Computed values

ordered In0.5Ga0.5As0.5Sb0.5 (Pmm2, no. 25) | MACE-MPA-0 (machine-learned potential) | mean atomic volume 29.8 Å3/atom
C54 NbSi2 | PBE | lowest optical phonon frequency at Γ (imaginary shown as negative) 189.4 cm⁻¹
HfNb3Si4 (Pmmm), at 12 GPa | PBEsol | DOS near EF (about ±0.2 eV) 0.472 states/eV per atom
pyrite-type PdSe2, -2% [111] uniaxial strain | PET-MAD-S 1.6 (machine-learned potential) | total energy per atom referenced to zero strain 1.662 meV/atom | uniaxial stress (+ tensile, − compressive) -1.294 GPa
LuPtCd2 (P4/mmm) | vdW-DF-cx | DOS near EF (about ±0.2 eV) 0.486 states/eV per atom | average electron speed at the Fermi level 6.442 10⁵ m/s
MoAsI (Pnma, no. 62), pressurized to 6 GPa | r2SCAN+rVV10 | DOS near EF (about ±0.4 eV) 0.471 states/eV per atom
Ag2InScO4 (P-3m1, no. 164), (0001) plane strained biaxially by +2% | PBEsol | (0001) out-of-plane strain -1.068 %
GeBi2Te4, sheet | HSE06@PBE | theoretical band gap 1.38 eV
BaMnSb2 (I4/mmm, no. 139), pressurized to 0.5 GPa | LDA | theoretical band gap 0.00 eV
SiC (Pnnm, no. 58) | PBEsol | lowest optical phonon frequency at Γ (imaginary shown as negative) 191.7 cm⁻¹
Rb2Zn3GeAs4 (C222, no. 21), (001) plane strained biaxially by -2% | PBEsol | total energy per atom referenced to zero strain 3.263 meV/atom | direction-averaged in-plane stress σip (positive for tension) -1.049 GPa
ZrSSe (P3m1, no. 156), -2.4% [11-20] uniaxial strain | optB88-vdW | lowest optical phonon frequency at Γ (imaginary shown as negative) 108.4 cm⁻¹
Pt3PdSi2 (Amm2, no. 38), (010) plane strained biaxially by -1% | PBEsol | cell length a 7.096 angstrom | unit-cell edge length b 11.31 angstrom | unit-cell edge length c 6.367 angstrom | ρ_calc 14.58 g/cm^3 | average nearest-neighbor distance ⟨dNN⟩ 2.427 angstrom | shortest center-to-vertex distance in the Pd coordination polyhedron 2.496 angstrom
W3Ag (P2/m, no. 10), (010) plane strained biaxially by +2% | PBE | longest W bond length in the first coordination shell 3.457 angstrom | (010) out-of-plane strain -1.848 %
MnCdC2O6 (R-3) | optB88-vdW+U | largest local magnetic moment (spin contribution) 4.627 Bohr magnetons
Cu2ZnGeTe4 (I-42m) | r2SCAN | cell length a 6.025 angstrom | unit-cell edge length c 11.99 angstrom | ρ_calc 5.919 g/cm^3 | average nearest-neighbor distance ⟨dNN⟩ 2.580 angstrom | shortest center-to-vertex distance in the Te coordination polyhedron 2.554 angstrom | longest Te bond length in the first coordination shell 2.667 angstrom [measured: a = 5.954 Å (reported as stannite, Cu/Zn disorder likely, X-ray diffraction), density 6.067 g/cm³ (stannite, 300 K, X-ray)]
B2NP (P-6m2, no. 187), pressurized to 3 GPa | r2SCAN+D3(BJ) | harmonic mean of the directional hole effective masses 0.109 m_0
TiO2 (Fm-3m, no. 225), lattice fixed to that of ZrO2 | PBEsol | harmonic mean of the directional hole effective masses 0.567 m_0 [measured: unstrained TiO2 (anatase, I41/amd): hole mass 0.8 m_e]
CrCoTe2 (P-3m1, no. 164) | PBE | DOS near EF (about ±0.2 eV) 0.585 states/eV per atom | average electron speed at the Fermi level 3.019 10⁵ m/s | spin polarization P close to the Fermi level 3.10 % | largest local magnetic moment (spin contribution) 3.168 Bohr magnetons
TiMoGe2 (P-6m2, no. 187), (0001) plane strained biaxially by +0.8% | PBE | mean atomic volume 16.3 Å3/atom
HfAlC2 (R-3m, no. 166), +2% equibiaxial strain in (0001), other strain components zero | MACE-MPA-0 (machine-learned potential) | total energy per atom referenced to zero strain 14.20 meV/atom | direction-averaged in-plane stress σip (positive for tension) 9.705 GPa
MgCuPCl (Pmm2, no. 25), pressurized to 1.5 GPa | PBE | DOS near EF (about ±0.2 eV) 0.246 states/eV per atom | average electron speed at the Fermi level 4.733 10⁵ m/s
ordered In0.25Al0.75P (Pm, no. 6), pressurized to 1.5 GPa | GFN1-xTB (tight binding) | mean atomic volume 22.2 Å3/atom
Hf2ZrTiO8 (Pm), -2.4% biaxial strain in the (001) plane | AM05 | theoretical band gap 2.99 eV